Formula	Space group	System	Theory	Remark	Result
wurtzite-structure GaN containing 8.33 at.% magnesium and 8.33 at.% silicon relative to total cations	-	(0001) film, biaxial strain ε = 0%, one Ga40Mg4Si4N48 quasirandom cell, no domain walls	DFT (LDA)	the same calculation in r2SCAN+rVV10 missed its lab check	clamped-film piezoelectric coefficient d33,f along the film normal 2.22 pm/V
amorphous InGaZnO4 of low density (4.75 g/cm³)	-	O atom (neighbours Ga at 1.81 Å (which has 4 O), Zn at 1.99 Å (4 O), In at 2.04 Å (3 O); 2.85 Å from the defect) at an O vacancy holding one H (charge 0; as H on metal; the missing O was bonded to 2 In and 1 Ga; nearest metals Ga at 1.7 Å, In at 1.9 Å, Ga at 3.3 Å, In at 3.4 Å and Zn at 3.7 Å)	LAK on r2SCAN geometries	not checked against measurements; a learned potential made the glass; this form is never the stable one in HSE06	Fermi contact coupling A_iso of ¹⁷O -66.8 MHz; ¹⁷O hyperfine principal value (smallest in magnitude) -52.2 MHz; ¹⁷O hyperfine coupling A_yy (intermediate-magnitude principal value) -52.7 MHz; ¹⁷O hyperfine tensor eigenvalue of greatest magnitude -95.6 MHz
alpha-alumina	R-3c, No. 167	P incorporated on the O sublattice (PO), overall spin moment 0 μB when the defect charge is +7, 1 μB when it is +6	DFT-r2SCAN	it has rearranged away from the named sites; one charge is never the lowest (negative U); the same atoms are lower as another defect; an unsure charge correction	mass-weighted atomic displacement between the relaxed +7 and +6 charge states 2.31 amu^½ Å; largest shift in atomic position between the relaxed +7 and +6 charge states 0.26 angstrom
Si-site Cu at the Σ11 symmetric tilt grain boundary with (113) boundary plane and [1-10] tilt axis in fluorite CoSi2	-	0.94 nm² per solute atom	RPBE	not checked against measurements; the fracture surfaces are metastable	Rice-Wang change in work of separation per solute atom, solute left in its as-cleaved position (negative if embrittling) 0.60 eV
In2O3 (Ia-3) with W on 3.12% of the In sites (9.5×10²⁰ cm⁻³)	-	periodic array of neutral dopants, site beside 6 O, at the undoped r2SCAN lattice, site symmetry 2, no spin-orbit coupling	DFT-r2SCAN	not checked against measurements; another form is close in energy, and other methods may prefer it	Fermi level relative to the conduction band minimum of the undoped host at the same electron concentration with a jellium background 1.212 eV
asymmetric 43.1° grain boundary (3 -15 5)/(13 -9 3) (Σ37) in bcc Mo	-	-	DFT-r2SCAN	-	area-normalised excess volume 0.28 angstrom; d_min(Mo-Mo) 2.42 angstrom
electron-impact cracking of TiClBr3 gas to TiBr3⁺ + Cl + 2e⁻	-	-	r2SCAN-D4//ωB97X-D3(BJ)	not checked against measurements	E_th (thermochemical, 0 K) 12.53 eV
(210)-cut slab of B1-MgO (Fm-3m) with 26 cationic layers and vacuum on both sides	-	zero adsorbate coverage	r2SCAN+rVV10	not checked against measurements	layer-resolved ECoN averaged over both slab faces, cation layer 13 from the surface 6.0
4H-SiC	P63mc	F on C's site next to N on C's site, 4H polytype, charge -1, spin 1/2, on the hexagonal site of C and the quasi-cubic site of C, about C1 symmetry, nucleus: Si with 3 C at 1.89 to 1.94 Å, 2.97 Å from the atom with the most spin	DFT-HSE06	-	spin density integrated over the atom's Voronoi cell 0.169 electrons; s contribution to the site's PAW-sphere spin magnetisation 0.031 electrons; net p-electron spin within the atom's projector augmented-wave sphere 0.054 electrons; integrated d spin density inside the atomic PAW sphere 0.003 electrons
amorphous phase of In-Ga-Zn-O with 5:1:3 cation stoichiometry	-	O atom (bonded to 3 In; 2.65 Å from the defect) at an O vacancy (charge +2; the missing O was bonded to 1 Ga and 2 Zn; nearest metals Zn at 2.4 Å, Zn at 2.5 Å, Ga at 2.7 Å, In at 2.9 Å and Ga at 3.4 Å)	DFT-r2SCAN	not checked against measurements; a learned potential made the glass; without the cell's charged background, about 0.2 eV higher per unit of positive charge; with the core hole its sign may differ	initial-state O 1s core-level binding energy shift relative to the O average in the defect-free film 0.03 eV; initial-state chemical shift of the O 1s XPS binding energy from the same atom's defect-free value 0.19 eV
C2H2* → 2 CH* on Ni/Si-terminated NiSi(111)	-	-	rev-vdW-DF2	this method missed its lab check	E_a from the adsorbed reactant 1.67 eV; E_TS − E(gas-phase reactant) -1.14 eV
the gas-phase protolysis SiH2I2 + N2H4 → SiH2INHNH2 + HI	-	-	CCSD(T)//ωB97X-D3(BJ)	the same calculation in ωB97M-V missed its lab check on activation energies; the saddle lies below the separated products; its basis overbinds saddles with such heavy atoms, so the barrier is probably too low	enthalpic barrier at 298 K from infinitely separated reactants along the singlet reaction path 6.2 kJ mol⁻¹
interstitial O in amorphous In-Ga-Zn-O with an In:Ga:Zn atomic ratio of 4:1:1	-	site that forms a peroxide in charge state 0, with O–In bond lengths of 2.21 and 2.24 Å for one O and 2.16, 2.19 and 2.36 Å for the other	DFT-HSE06	a learned potential made the glass; not checked against measurements, and a related check on crystals missed; the RPA puts such levels lower in energy; one site in one model	(0/2-) thermodynamic transition level below the conduction band edge 0.64 eV
bare Ru(0001)	-	reaction HfCl4 → HfCl3* + Cl* at a full inhibitor layer of ethanol (bound by EtOH → C2H5O* + ½ H2; 5.7 per nm²), less one molecule per cell,, 1.57 nm² cell	r2SCAN+rVV10	not checked against measurements; the inhibitors move aside, over an unknown barrier	ΔE, separated reactants → adsorbed products -3.28 eV
AlHCl2 adsorbed on Al-terminated γ-TiAl(110)	-	-	detailed balance with unit sticking on RPBE//rev-vdW-DF2	the same calculation in rev-vdW-DF2 missed its lab check on binding energies	log10 of the rate constant for desorption in s⁻¹ at 200 °C 3.6; log10 of the rate constant for desorption in s⁻¹ at 300 °C 5.9; log10 of the rate constant for desorption in s⁻¹ at 400 °C 7.5
a-GaZnO (Ga:Zn = 1:2)	-	Zn atom (bonded to 4 O; 3.42 Å from the defect) at an O vacancy holding one H (charge +1; as H on metal; the missing O was bonded to 1 Ga and 3 Zn; nearest metals Ga at 1.8 Å, Zn at 1.9 Å, Zn at 2.4 Å, Zn at 3.0 Å and Zn at 3.2 Å)	HSE06 on r2SCAN geometries	such values missed their lab check; a learned potential made the glass	electric quadrupole interaction constant C_Q(⁶⁷Zn) 41.4 MHz